Computed values

1. S5 Se1 Zr3 in P1, substitutional iodine on the selenium site (I_Se), 1 in 4: HSE06+D3(BJ) (remark: doubtful: it includes the strain energy of another functional's geometry) substitution energy E_sub 0.28 eV
2. P1 Rb1 Zn1 in P-6m2: SG4 (remark: doubtful: it includes the strain energy of another functional's geometry) formation energy -0.35 eV atom⁻¹
3. Co3 Cu3 Pt1(11-20) in R3m, 6.4 Å film: DFT-PBEsol electron work function 4.75 eV
4. Hf1 Li1 Pb1 Rh1 in F-43m: PBEsol+SOC volume per atom 16.7 Å³/atom
5. Hf1 Pt4 Se10 in P-3m1, neutral hafnium-on-platinum antisite defect (Hf_Pt) (site 1 of 2), 45-atom cell: SOGGA mean density of states in a window of roughly ±0.4 eV centred on EF 0.245 states/eV per atom
6. C1 Ni1 Pt1 Y2 in P4/mmm, substitutional gold on the nickel site (Au_Ni), 1 in 6: DFT-r2SCAN mean density of states in a window of roughly ±0.4 eV centred on EF 0.467 states/eV per atom
7. AgInS2 in Pna21, (100) surface, 14.0 Å film: WC (remark: doubtful: it includes the strain energy of another functional's geometry) specific surface energy 0.39 J/m^2
8. Ag5 Al1(11-20) in P-3m1, 8.7 Å film: rev-vdW-DF2 electron work function 4.49 eV